First-principles data

## wolframite-type WMnO4, (0 0 1) face, t_film = 5.0 Å
DFT (PBEsol) results
largest local spin magnetic moment μ_spin: 4.323 μB

## rhombohedral GdRbSe2 (space group R-3m, #166), (11-20) face, t_film = 6.3 Å
DFT (PBEsol) results
largest local spin magnetic moment μ_spin: 6.770 μB

## monoclinic Ni2CaO4 (space group C2/c, #15)
DFT (PBEsol) results
largest local spin magnetic moment μ_spin: 0.662 μB

## monoclinic AgAuNiPd (space group Cm, #8)
DFT (PBE) results
largest local spin magnetic moment μ_spin: 0.481 μB

## rhombohedral CuGaInO4 (space group R3m, #160)
DFT (PBEsol) results
largest local spin magnetic moment μ_spin: 0.590 μB

## cubic SrTiO3 (space group Pm-3m), neutral Ti vacancy, 35-atom cell
DFT (PBEsol) results
largest local spin magnetic moment μ_spin: 0.283 μB

## trigonal ordered Mg0.25Cd0.25Zn0.5S (space group P3m1, #156), neutral V_Cd, biaxial ε∥ = +1.5% on (0001), 32 atoms/cell
DFT-LDA results
largest local spin magnetic moment μ_spin: 0.000 μB

## rhombohedral MnS (space group R-3m, #166)
DFT (PBEsol) results
largest local spin magnetic moment μ_spin: 4.038 μB
experimental value: MnS (α, Fm-3m): ordered moment 5 μB (for Mn, low temperature, neutron diffraction)

## cubic MnTe2 (space group Pa-3, #205), (0 0 1) face, t_film = 6.7 Å
DFT (PBE) results
largest local spin magnetic moment μ_spin: 3.423 μB

## CrSBr (space group Pmmn), sheet, 2 layers
rSCAN results
largest local spin magnetic moment μ_spin: 3.045 μB

## monoclinic BiMn2SbSe4I2 (space group Cm, #8)
DFT-LDA results
largest local spin magnetic moment μ_spin: 4.613 μB
energy relative to the composition-weighted average of MnSbSe2I and MnBiSe2I in their C2/m forms: 0.307 meV per atom

## rhombohedral HgRu3C (space group R-3m, #166)
DFT (PBEsol) results
largest local spin magnetic moment μ_spin: 0.001 μB